Task: estimate the PBEsol on r2SCAN+rVV10 geometries result for a perovskite BaTiO3/BaZrO3 (111) superlattice (2 and 2 cation planes in turn, stress-free, space group Cm, pseudocubic axes a ≤ b ≤ c) (remark: not checked against measurements).
Answer: mean Born effective charge Z*_aa of Ba 2.76 e, mean Born effective charge Z*_bb of Ba 2.76 e, average dynamical effective charge of barium in the c direction 2.76 e, mean Born effective charge Z*_aa of Ti 6.60 e, mean Born effective charge Z*_bb of Ti 6.60 e and average dynamical effective charge of titanium in the c direction 6.39 e

Q: What does PBEsol on r2SCAN+rVV10 geometries give for BaTiO3 (perovskite, 8 f.u.) with 1 La-for-Ba and 1 Li-for-Ba substitutions (stress-free P4mm structure, most stable ordering found, pseudocubic frame with a ≤ b ≤ c) (remark: not checked against measurements)?
A: The mean Born effective charge Z*_aa of Ba is 2.75 e, the mean Born effective charge Z*_bb of Ba is 2.75 e, the average dynamical effective charge of barium in the c direction is 2.86 e, the mean Born effective charge Z*_aa of Li is 1.14 e, the mean Born effective charge Z*_bb of Li is 1.14 e and the average dynamical effective charge of lithium in the c direction is 1.08 e.